Calculated properties

orthorhombic ZnAlON in Pmc21, no. 26 by HSE06+D3 -> volume 10.8 A^3/atom
Hf3SnO8 in P1 by DFT-r2SCAN -> self-trapped hole (STH) binding energy 0.61 eV, ε_STH − ε_VBM 1.70 eV, O-site self-trapped hole (STH) level above the valence band edge 1.70 eV